First-principles data

At the optB88-vdW//rev-vdW-DF2 level, the elementary step SiHF₃* + * → SiHF₂* + F* on tetragonal MoSi₂(112) with Si termination (remark: not checked against measurements) shows a reaction energy (each species adsorbed separately) of -0.81 eV. At the optB88-vdW//rev-vdW-DF2 level, the ring-opening step C6(ring, ad) → C6(chain, ad) on the Al-terminated Al₃Ti(110) slab (chain-C6: a chain of bare carbon atoms, ring-C6: a ring of bare carbon atoms) (remark: not checked against measurements; the surface itself rearranges) shows a reaction energy (each species adsorbed separately) of -0.38 eV. At the RPBE//rev-vdW-DF2 level, CH₃NH₂(a) → CH₃(a) + NH₂(a) at the Al-terminated RuAl(100) surface (remark: not checked against measurements; the program warned about an electronic state) shows a reaction energy (each species adsorbed separately) of -0.96 eV. According to rev-vdW-DF2//r2SCAN+rVV10, the reaction HfCl4 → HfCl3* + Cl* at a full inhibitor layer of 1,2-ethanedithiol (bound by ethanedithiol → C2H4* + 2 S* + H2; 2.0 per nm²) on bare W(110) (1.48 nm² cell) (remark: not checked against measurements; the inhibitors move aside, over an unknown barrier) has a reaction energy (from the separated reactants to the adsorbed products) of -0.88 eV. According to rev-vdW-DF2//r2SCAN+rVV10, the etch step (*Si)2(*SiCl)Si• + IF5(g) → (*Si)2(*SiCl)SiF + IF4(g) (the dangling bond taking F from IF5) on dimer-reconstructed Si(100)-(2×1) surface with each dimer atom capped by one Cl (in-plane supercell area: 1.18 nm2) (remark: not checked against measurements; its electronic state is in doubt) has a reaction energy (from the separated reactants to the adsorbed products, before desorption) of -2.23 eV and a desorption energy of the gaseous product of 0.32 eV. At the RPBE//rev-vdW-DF2 level, the H-transfer step from adsorbed CH₃C(O)CC(CH₂)O to the Mo(110) surface, CH₃C(O)CC(CH₂)O* → CH₃C(O)CC(CH)O* + H* (remark: not checked against measurements) shows a reaction energy (each species adsorbed separately) of 0.00 eV. According to r2SCAN+rVV10//rev-vdW-DF2, the reaction Mo((CH3)3CN)2(N(CH3)2)2(NH2)* → Mo((CH3)3CN)2(N(CH3)2)(NH2)* + N(CH3)2* on Mo/N-terminated β-Mo2N(001) (remark: this method puts whole depositions too far uphill) has a reaction energy (each species adsorbed separately) of -1.87 eV. According to rev-vdW-DF2//r2SCAN+rVV10, the reaction [C2H5O]* + Ru(dmbd)(CO)3 → [C2H5O]Ru(dmbd)(CO)2* + CO (Ru(dmbd)(CO)3 = tricarbonyl(2,3-dimethylbutadiene)ruthenium) at a full inhibitor layer of ethanol (bound by EtOH → C2H5O* + ½ H2; 5.7 per nm²) on clean Ru(0001) surface (1.57 nm² periodic slab model) (remark: not checked against measurements; other bonds change too; the separated products may be too high) has a reaction energy (from the separated reactants to the separated products) of 1.42 eV. At the HSE06-D3(BJ)//r2SCAN+rVV10 level, the reaction O-H* + O-GaMe2* → (O)2GaMe* + CH4 (later ligand exchange; following O-H* + GaMe3 → O-GaMe2* + CH4; the grafted Ga is bonded to one O and one OH of the surface) on hydroxylated rutile SnO2(110), with 4.7 terminal OH and 4.7 bridging OH per nm² (1.29 nm² cell) (remark: not checked against measurements; sensitive to the slab's thickness) shows a reaction energy (to the separated products, at the best site found) of 0.39 eV. At the optB88-vdW//r2SCAN+rVV10 level, the reaction Mo(MeCp)(CO)2(NO) → Mo(MeCp)(CO)2* + NO* (Mo(MeCp)(CO)2(NO) = dicarbonyl(methylcyclopentadienyl)(nitrosyl)molybdenum) on clean TiN(100) (1.16 nm² periodic slab model) (remark: not checked against measurements) shows a reaction energy (from the separated reactants to the adsorbed products, with the surface annealed) of -1.56 eV. At the r2SCAN+rVV10//rev-vdW-DF2 level, SiClCH₃(ads) → CH₃(ads) + SiCl(ads) on RhSi(011) with Si termination, MnP structure type, axes b < a < c (remark: not checked against measurements) shows a reaction energy (each species adsorbed separately) of 0.14 eV. At the r2SCAN+rVV10//rev-vdW-DF2 level, F atom transfer from adsorbed SiF₂CH₃ to the Si-terminated C54-TiSi₂(111) surface, leaving SiFCH₃* (remark: not checked against measurements) shows a reaction energy (each species adsorbed separately) of 0.31 eV. At the RPBE//r2SCAN+rVV10 level, the reaction GaMe3 → GaMe2* + Me* (dissociative adsorption) on bare β-Si3N4(0001) (1.50 nm² cell) (remark: not checked against measurements) shows a reaction energy (from the separated reactants to the product) of -2.40 eV. At the rev-vdW-DF2 level, CCHCH₂CCCH₂CH₂CHO* + O* -> CCHCH₂CCCH₂CH₂CO* + OH* on Ir (211) (remark: not checked against measurements) shows a reaction energy (each species adsorbed separately) of -0.22 eV. According to rev-vdW-DF2, the reaction BH2N(C(CH3)(NCH(CH3)2))(CH(CH3)2)* → BHN(C(CH3)(NCH(CH3)2))(CH(CH3)2)* + H* on Co(0001) (remark: not checked against measurements) has a reaction energy (each species adsorbed separately) of -0.04 eV. According to RPBE//rev-vdW-DF2, the conversion of NH₃* + O* to NH₂* + OH* on the N termination of ε-TaN(101̄1) (remark: not checked against measurements) has a reaction energy (each species adsorbed separately) of 0.04 eV. According to r2SCAN+rVV10//rev-vdW-DF2, Me-amd* + CH₃CH₂OH* → HMe-amd* + CH₃CH₂O* on the Ni(111) surface (HMe-amd: N,N'-dimethylacetamidine, Me-amd: N,N'-dimethylacetamidinate) (remark: not checked against measurements) has a reaction energy (each species adsorbed separately) of -0.41 eV. According to RPBE//r2SCAN+rVV10, the reaction AsH* → As* + H* (decomposition of an adsorbed fragment; the group's H moves to a surface Ge atom that is two bonds from its site) bridging the two atoms of one dimer (Ge and Ge) on otherwise clean Si(001)-2×1, with its top layer of Ge (2.36 nm² cell) (remark: not checked against measurements) has a reaction energy of 0.23 eV. According to optB88-vdW//rev-vdW-DF2, the B-transfer step from adsorbed BBB to the Rh(211) surface, BBB* → B2* + B* (remark: not checked against measurements; the surface itself rearranges) has a reaction energy (each species adsorbed separately) of -0.25 eV. At the r2SCAN+rVV10//rev-vdW-DF2 level, the surface dissociation step CCN* + * → C2* + N* on Al/Ir-terminated IrAl(110) (remark: not checked against measurements) shows a reaction energy (each species adsorbed separately) of -0.50 eV. At the optB88-vdW//rev-vdW-DF2 level, SiH₂N(C(CH₃)(NCH(CH₃)₂))(CH(CH₃)₂)* → iPr-amd* + SiH₂* on Cu(111) (iPr-amd: N,N'-diisopropylacetamidinate) (remark: not checked against measurements) shows a reaction energy (each species adsorbed separately) of 0.62 eV. According to HSE06-D3(BJ)//r2SCAN+rVV10, the ligand transfer F* + Al(CH3)3 → CH3* + AlF(CH3)2, which hands CH3 to a top Li atom (originally bonded to 5 F) on LiF(100) (1.18 nm² cell) (remark: not checked against measurements; the ligand ends on another atom) has a reaction energy (from the separated reactants to the separated products) of 1.42 eV. At the rev-vdW-DF2//r2SCAN+rVV10 level, the reaction [C4H10O3Si]H* + HfCp(NMe2)3 → [C4H10O3Si]Hf(C5H5)(NMe2)2* + HNMe2 (HfCp(NMe2)3 = (cyclopentadienyl)tris(dimethylamido)hafnium) at a full inhibitor layer of butyltrihydroxysilane (bound by Si(nBu)(OH)3 + OH* → SiC4H11O3* + H2O; 4.2 per nm²), less one molecule per cell, on amorphous HfO2 with 6.7 OH per nm² (1.19 nm² cell) (remark: not checked against measurements; one patch of a glass that a learned potential made; the reference layer relaxed to a lower form) shows a reaction energy (from the separated reactants to the adsorbed products) of -0.98 eV. According to rev-vdW-DF2//r2SCAN+rVV10, the reaction O-H* + RuO4 → O-RuO3(OH)* on dried non-crystalline SiO₂ featuring exposed, strained Si sites and free OH groups at an areal density of 1.4 nm⁻² (1.45 nm² periodic slab model) (remark: not checked against measurements; one patch of a glass that a learned potential made; the slab has a lower form) has a reaction energy (from the separated reactants to the adsorbed products) of 0.54 eV.